DFT (LDA) predicts that Sr2MoAlO6 in Fm-3m has a density of states within about 0.4 eV of the Fermi level of 0.399 states/eV per atom, a spin polarisation near the Fermi level of 28.61 % and a largest spin moment on one atom of 0.514 μB.